WC predicts that a (110) slab of RuRhGa₂ in Fm3̄m (t_film = 10.6 Å) (remark: doubtful: it includes the strain energy of another functional's geometry) has a surface energy per unit area of 1.85 J/m².

GGA-PBEsol predicts that a neutral Se vacancy (site 3 of 5) in Cd3Hg3Se5Te in P3m1 (36-atom cell) has a mean outward displacement of first-shell atoms from the defect site of -0.203 angstrom and a maximum host-atom displacement of 1.584 angstrom.

LAK gives a (112̄0) slab of wurtzite InN (t_film = 8.8 Å) an electron affinity χ of 4.83 eV. Measurements on InN (P63mc) find an electron affinity of 5.8 eV.

r²SCAN gives Ta substituting for V in rock-salt VC in Fm-3m (1 in 16) a DOS near E_F (about ±0.4 eV) of 0.522 states/eV per atom.